Computed values

compound & symmetry & system & functional & remark & mean electron mass [electron masses] & observed \\
\hline
HfZrS4 & - & atomically thin sheet & GLLB-SC & doubtful & 0.46 & - \\
orthorhombic W3MoSe8 & Pmm2, #25 & +0.75% equibiaxial strain in (010) & PBE+D3(BJ) & doubtful & 0.74 & - \\
hexagonal SrCaO2 & P-6m2, #187 & ε = +2% along [1-100], all other strain components zero & DFT-PBEsol & doubtful & 0.75 & - \\
orthorhombic Sn2F3I & Cmcm, #63 & -0.5% strain applied along the [100] axis & DFT (LDA) & doubtful & 0.57 & - \\
hexagonal lanthanum oxide & - & -1% equibiaxial strain in (0001) & DFT-PBEsol & doubtful & 1.32 & - \\
GeSb2Se2Te2 & - & sheet, +2% uniaxial strain in its plane, at right angles to a shortest lattice vector & DFT (LDA) & doubtful: the gap is so narrow that the bands may be inverted & 0.10 & - \\
arsenopyrite (iron arsenic sulfide) & - & shear strain of +4.5% between the [100] and [010] directions & DFT-PBEsol & doubtful & 2.87 & - \\
tetragonal Hf2ZrTiO8 & P-4m2, #115 & at 1.5 GPa & DFT-PBE & doubtful: the differences between the cells may be largely numerical noise or rounding & 1.32 & - \\
Ruddlesden-Popper strontium orthostannate & I4/mmm, #139 & (100) biaxial strain, ε∥ = +2.4%, ε⊥ = 0 & DFT-PBEsol & - & 0.34 & - \\
Li2TaNbO6 & R-3 & -1.2% uniaxial strain along [0001] & DFT (LDA) & - & 0.59 & - \\
rhombohedral SrCaPt3O8 & R3m, #160 & -2.4% strain applied along the [11-20] axis & DFT-PBE & doubtful & 1.46 & - \\
monoclinic SnPtS4 & P2/m, #10 & - & DFT (LDA) & - & 0.44 & - \\
trigonal GaAl2AsSb2 & P3m1, #156 & - & AM05 & - & 0.10 & - \\
triclinic SnSiGeO6 & P1, #1 & - & DFT (LDA) & - & 0.47 & - \\
tetragonal Na2HgO2 & I4/mmm, #139 & +1.6% equibiaxial strain in (001) & DFT-PBE & - & 0.56 & - \\
cubic AlIn3P4 & P-43m, #215 & - & DFT (LDA) & - & 0.11 & - \\
tetragonal tungsten triselenide & P4/ncc, #130 & - & GFN1-xTB (tight binding) & doubtful: it relaxed to a cell whose proportions differ from the given one's by over 8% & 0.72 & - \\
monoclinic InGaAl2O6 & Cm, #8 & - & DFT (LDA) & - & 0.27 & - \\
GaAlN2 & P3m1 & -2% biaxial strain in the (0001) plane & DFT-PBE & - & 0.25 & - \\
tetragonal La2ScYO6 & P4/mmm, #123 & - & DFT-PBEsol & - & 0.78 & - \\
Hf3S5Se & - & sheet, +1.5% biaxial strain in its plane & DFT (LDA) & - & 0.41 & - \\
rhombohedral KNCO & R3m, #160 & - & DFT (LDA) & - & 0.67 & - \\
orthorhombic Sr3Zr2TiO9 & Cmmm, #65 & shear strain of +0.75% between the [010] and [100] directions & AM05 & doubtful: the cell may not be fully relaxed & 0.61 & - \\
triclinic In2Ga3AsN4 & P1, #1 & +2.4% strain applied along the [001] axis & DFT-PBEsol & doubtful: the gap is so narrow that the bands may be inverted & 0.03 & - \\
CuPt-ordered InGaP2 & R3m & +1.5% biaxial strain in the (0001) plane & DFT-PBEsol & - & 0.08 & InGaP2 (partially ordered, R3m): electron mass = 0.08 m_e (film, from linear shift of interface free-electron to acceptor line in GaAs/InGaP2 heterostructure, magneto-photoluminescence) \\
PtTe2 & - & sheet, +2.25% uniaxial strain along a shortest lattice vector, other dimensions held & DFT-PBE & doubtful & 0.21 & - \\
monoclinic NaAgGeS3 & P2_1, #4 & - & r²SCAN+D3(BJ) & - & 0.32 & - \\
KAs4O6I & P6/mmm & - & DFT-PBE & - & 0.38 & - \\
orthorhombic magnesium cobaltite & Pmmn, #59 & - & DFT-PBE & - & 1.06 & - \\
tetragonal BaSrHfSnO6 & P4_2/mmc, #131 & - & DFT-PBEsol & - & 0.34 & - \\
tetragonal Ba2ZrTiO6 & P4/mmm, #123 & -1% strain applied along the [001] axis & DFT-r2SCAN & - & 0.67 & - \\
tetragonal HfZr3S8 & P-4m2, #115 & - & WC & - & 0.18 & - \\